DFT-r2SCAN gives Mg3Ag2Al4 (space group C2/m) a computed energy band gap of 0.00 eV.